First-principles data

According to scalar-relativistic ωB97M-V, an isolated system of one neutral sodium atom and one neutral rubidium atom (lowest electronic state found, spin-unrestricted) (remark: unlike r2SCAN's) has a net unpaired electron count at an internuclear distance of 0.3 Å of 2, a net unpaired electron count at an internuclear distance of 0.35 Å of 2, a net unpaired electron count at an internuclear distance of 0.4 Å of 2, a net unpaired electron count at an internuclear distance of 0.45 Å of 2, a net unpaired electron count at an internuclear distance of 0.5 Å of 2 and a net unpaired electron count at an internuclear distance of 0.6 Å of 2.

According to DFT (r2SCAN), interstitial H in amorphous In-Ga-Zn oxide (In:Ga:Zn = 4:2:3) (charge +1, as a hydroxyl whose O is bonded to In at 2.08 Å, In at 2.20 Å, with the next O 1.96 Å from H) (remark: a learned potential made the glass; this method's wavenumbers just missed their lab check) has a harmonic O-H stretching frequency of 3588 cm-1, an O-H bond length of 0.971 angstrom and a Bader charge of H of 0.57 e.

At the binary-encounter-Bethe (BEB) theory on Hartree-Fock orbitals with an ωB97M-V threshold level, gaseous CoCp(CO)(NH3) (name: ammine(carbonyl)(cyclopentadienyl)cobalt) (remark: not checked against measurements; Hartree-Fock's electronic state may differ from DFT's; a ground state's spin is unsure) shows a Maxwellian-averaged ionization rate coefficient at an electron temperature of 2 eV of 1.3e-15 m³/s, a Maxwellian-averaged ionization rate coefficient at an electron temperature of 3 eV of 6.3e-15 m³/s, a Maxwellian-averaged ionization rate coefficient at an electron temperature of 5 eV of 3e-14 m³/s and a Maxwellian-averaged ionization rate coefficient at an electron temperature of 10 eV of 1.4e-13 m³/s.

At the rev-vdW-DF2 on r2SCAN+rVV10 geometries level, one N atom on free-standing pristine monolayer 1H-WS2 (where it lands) shows a net spin magnetisation of 1 Bohr magnetons.

At the DFT (r2SCAN) level, an O atom (bonded to 2 In, 1 Ga and 1 Zn; 2.73 Å from the defect) at an O vacancy holding one H (charge -1; as H on metal; the missing O was bonded to 1 In, 2 Ga and 1 Zn; nearest metals Zn at 1.6 Å, In at 2.0 Å, Ga at 2.3 Å, In at 3.2 Å and Ga at 3.4 Å) in a-InGaZnO₄ (low density, 5.24 g/cc) (remark: such values missed their lab check; a learned potential made the glass; it may ionize in a larger cell; metals trap two of the electrons, and in HSE06 such forms are almost never as stable as charge +1) shows a ¹⁷O QCC (C_Q) of 2.76 MHz and a quadrupole asymmetry parameter η of 0.69.

At the r2SCAN+rVV10 level, h-BN-like AlN with 41.7% Y substitution on the cation sublattice, layers constrained to be planar (stress-free, one quasi-random Al28Y20N48 cell) (remark: not checked against measurements) shows an a of 3.588 angstrom and a c-axis lattice constant of 4.617 angstrom.

At the rev-vdW-DF2 level, CH₂CHC* → CHCHC* + H* on the Si/Ti-terminated C54-TiSi₂(131) surface (lattice parameters a < b < c) (remark: this method missed its lab check; the barrier may be too low, as DFT didn't follow the whole path) shows an activation energy from the adsorbed reactant of 0.99 eV.

According to optB86b-vdW, a stack of MoS2, WS2 and WS2 (bottom to top) in AbA BcB CbC stacking (sites lettered from the bottom, anions in capitals, strained to a common lattice) (remark: not checked against measurements) has a lattice constant of 3.166 angstrom, an interlayer adhesion energy per interface of 25.14 meV/Å², a Δφ (electrostatic potential in vacuum, above minus below) of -22.8 mV and an out-of-plane polarization P_2D (positive upward) of -0.202 pC/m.

At the r2SCAN+rVV10 on r2SCAN geometries level, cleavage through a sheet of P on N sites in the (10-10) plane of AlN in P63mc (wurtzite structure, 1.62 P per nm² or 1 per 4 primitive cells of the plane, neutral cell, cut between atomic planes 1.79 Å apart, with Al and N outermost on both sides) (remark: not checked against measurements; may depend on the slab's thickness) shows a change in relaxed ideal work of fracture per P atom (energy at the new surface minus that in the bulk, negative if embrittling) of -2.99 eV, a relaxed (W_sep − W_sep,pure)/W_sep,pure of -14.8 % and a relaxed work of separation W_sep (both surfaces combined) of 4.46 J/m^2.

According to ωB97M-V//ωB97X-D3(BJ), the gas-phase electron-impact dissociative ionization e + Co(SiH₃)(CO)₄ → Co(SiH₃)(CO)₃⁺ + CO + 2e (remark: not checked against measurements; far from the other functionals; the double hybrid and the other functionals disagree) has a minimum energy thermochemically required for the reaction at 0 K of 8.52 eV.

According to r2SCAN+rVV10, the removal of one surface atom as CuBr2(g) on bare Cu(111) following bromine adsorption, 13.7 × 10¹⁴ cm⁻² Br added (0.66 nm² cell) (remark: not checked against measurements; a rebuilt layer, which a real surface needn't reach; an upper bound) has a ΔE_removal at the most favorable site found, with any ligands drawn from the surface of 2.36 eV.

According to transition-state theory on r2SCAN+rVV10, the reaction [CH3O]* + Ru(EtCp)(dmpd) → dmpd* + [CH3O]Ru(EtCp) (Ru(EtCp)(dmpd) = (2,4-dimethylpentadienyl)(ethylcyclopentadienyl)ruthenium) at a full inhibitor layer of trimethoxy(propyl)silane (bound by Si(nPr)(OMe)3 → SiC5H13O2* + CH3O*; 1.7 per nm²), less one molecule per cell, on clean TiN(100) (1.78 nm² cell, gas at 10 Pa) (remark: not checked against measurements; from a constrained structure, not a true saddle; its electronic state is in doubt; with estimated vibrations) has an Arrhenius activation energy of the reaction from the adsorbed state at 250 °C of 2.26 eV, a log10 of the forward prefactor in s⁻¹ at 250 °C, with the adsorbed state as the initial state of 13.6, a log10 k_fwd (k_fwd in s⁻¹, adsorbed reactant) at 250 °C of -8.2 and a log10 of the reaction probability at 250 °C of -21.0.

According to r2SCAN+rVV10, the reaction Sc* + NH3(g) → Sc(NH3)* at a top Sc atom (originally bonded to 5 F) on 5-coordinated surface site of ScF₃ (100) (1.62 nm² cell) (remark: not checked against measurements) has a ΔE_uptake of the ligand of -1.82 eV.

At the transition-state theory on ωB97M-V//r2SCAN+rVV10 level, the reaction O-H* + Ru(EtCp)(dmpd) → O-Ru(EtCp)* + Hdmpd (first ligand exchange; dmpd = 2,4-dimethylpentadienyl) on α-cristobalite SiO2(101) with 4.9 single silanols per nm² (1.63 nm² cell) (remark: r2SCAN+rVV10 missed its lab check on barriers; the products lie above the transition state) shows a log k (base 10, s⁻¹) referenced to the adsorbed state, T = 100 °C of -2.1, a log k (base 10, s⁻¹) referenced to the adsorbed state, T = 200 °C of 1.1, a log k (base 10, s⁻¹) referenced to the adsorbed state, T = 300 °C of 3.3 and a log k (base 10, s⁻¹) referenced to the adsorbed state, T = 400 °C of 4.7.

At the r2SCAN+rVV10 level, the reaction Ru(EtCp)2 → Ru(EtCp)* + EtCp* (Ru(EtCp)2 = bis(ethylcyclopentadienyl)ruthenium) at a full inhibitor layer of butanethiol (bound by BuSH → C4H9S* + ½ H2; 5.9 per nm²), less one molecule per cell, on bare Mo(110) (1.54 nm² cell) (remark: not checked against measurements; from a constrained structure, not a true saddle; the inhibitors move aside, over an unknown barrier; the top may be a constrained point on the way into the layer) shows an apparent activation energy relative to the separated reactants of 2.63 eV and a shift of the transition-state energy by the inhibitor, inhibited less uninhibited surface, each at its best site of 5.12 eV.

According to harmonic transition-state theory on r2SCAN+rVV10//rev-vdW-DF2, the surface reaction Ru(C₂H₅)(ads) + O(ads) → Ru(C₂H₄)(ads) + OH(ads) on Ru(10-11) (remark: the same calculation in rev-vdW-DF2 missed its lab check on barriers) has a log10 k_fwd (s⁻¹ per site, unit coverages) at 200 °C of 2.9, a log10 k_fwd (s⁻¹ per site, unit coverages) at 300 °C of 4.5, a log10 k_fwd (s⁻¹ per site, unit coverages) at 400 °C of 5.6 and a log10 of the reverse reaction rate per site in s⁻¹ at unit coverages and 300 °C of 6.4.